First-principles data

formula	system	method	remark	result
Si(OH)F2–OSiH3 + H3O⁺(aq) (Si–O acid hydrolysis, SiO2 cluster model)	4 further explicit waters, etchant at 1 mol/L, associative path	PBE0-D3(BJ)/SMD//B3LYP-D4	this method missed its lab check; in ωB97M-V/SMD it lies below a neighboring minimum, so is no barrier from that side; probably too high, as the hydronium must stay beside the bond	relative free energy of the second transition structure (H transfer) at 25 °C, with the sum of the isolated reactants set to zero 48.1 kJ/mol; Gibbs free energy of TS3 (H transfer) relative to the separated reactants at 25 °C 50.5 kJ/mol
the aqueous cleavage of the Si-O bond of Si(OH)2F-OH by HF with H3PO4	3 further explicit waters, etchant at 1 mol/L, its parts already together, associative path	ωB97M-V/C-PCM//B3LYP-D4	this method missed its lab check; in ωB97M-V/SMD it lies below a neighboring minimum, so is no barrier from that side	relative free energy of the second transition structure (H transfer) at 25 °C, with the sum of the isolated reactants set to zero 30.8 kJ/mol
the aqueous cleavage of the Si-N bond of Si(NH2)3-N(SiH3)2 (a cluster model of silicon nitride) by water (helped by acetic acid)	3 further explicit waters, etchant at 1 mol/L, associative path	ωB97M-V/SMD//B3LYP-D4	this method missed its lab check; in ωB97M-V/SMD it lies below a neighboring minimum, so is no barrier from that side	relative free energy of the second transition structure (H transfer) at 25 °C, with the sum of the isolated reactants set to zero -3.4 kJ/mol
Zr-O bond breaking by H2O2(aq), without O-O scission, in ZrO2 modeled as a Zr(OH)F2-OZr(OH)3 cluster	3 further explicit waters, etchant at 1 mol/L, a path on which the metal first binds the new group	ωB97M-V/SMD//B3LYP-D4	this method missed its lab check; in ωB97M-V/SMD it lies below a neighboring minimum, so is no barrier from that side; includes the metal's uptake of water; the metal may hold too few waters; forms with a further bridge, which can be much lower, were left out	relative free energy of the second transition structure (H transfer) at 25 °C, with the sum of the isolated reactants set to zero -94.5 kJ/mol
aqueous-phase oxidation of In(OH)2(H2O)-PH2 (a cluster representing InP) at the In-P bond by the HO2⁻ ion	3 further explicit waters, etchant at 1 mol/L, multistep oxidation	PBE0-D3(BJ)/SMD//B3LYP-D4	this method missed its lab check; in ωB97M-V/SMD it lies below a neighboring minimum, so is no barrier from that side; includes the metal's uptake of water; the metal may hold too few waters	G(TS2) − ΣG(isolated reactants) for the In–O bond-forming step at 25 °C -342.0 kJ/mol
H3PO4-assisted reaction of H2O with Si(SiH3)2F-H (Si cluster model) that breaks the Si–H bond in aqueous solution	3 further explicit waters, etchant at 1 mol/L, associative path	LC-ωPBE-D3(BJ)/SMD//B3LYP-D4	this method missed its lab check; in ωB97M-V/SMD it lies below a neighboring minimum, so is no barrier from that side	relative free energy of the second transition structure (H transfer) at 25 °C, with the sum of the isolated reactants set to zero 54.7 kJ/mol
aqueous Ge–Ge hydrolysis of the germanium model cluster Ge(GeH3)(OH)2–GeH3	2 further explicit waters, in pure water, direct path with no adduct	ωB97M-V/C-PCM//B3LYP-D4	this method missed its lab check; in ωB97M-V/SMD it lies below a neighboring minimum, so is no barrier from that side	relative free energy of the second transition structure (H transfer) at 25 °C, with the sum of the isolated reactants set to zero 127.3 kJ/mol
Ge–Ge bond scission by HF2⁻ in water for the germanium model cluster Ge(GeH3)(OH)F–GeH3	3 further explicit waters, etchant at 1 mol/L, associative path	ωB97M-V/C-PCM//B3LYP-D4	this method missed its lab check; no saddle was found, so a constrained structure stands in for it	free energy of the Ge–Ge cleavage transition state TS2 at 25 °C relative to the reactants at infinite separation 120.1 kJ/mol